DFT results

| Formula | Space group | System | Theory | HSE06 formation energy of H_i⁺ at the VBM (H2 gas reference) [eV] |
|---|---|---|---|---|
| NaSrCaInO4 | P2/c, no. 13 | H(i) | the study of a defect in HSE06 (with r2SCAN's lattice and size correction) | -1.75 |
| HfTa2O3(PO4)2F2 | P21, no. 4 | H(i) | the study of a defect in HSE06 (in r2SCAN+rVV10's lattice) | -2.71 |
| Na2HgSiO4 | Pc, no. 7 | H(i) | the study of a defect in HSE06 (with r2SCAN's lattice and size correction) | -1.79 |
| CaHgF4 | P4/mmm, no. 123 | H(i) | the study of a defect in HSE06 (with r2SCAN+rVV10's lattice and size correction) | -2.37 |
| α-gallium oxide | R-3c, no. 167 | H(i) | the study of a defect in HSE06 (with r2SCAN's lattice and size correction) | -1.87 |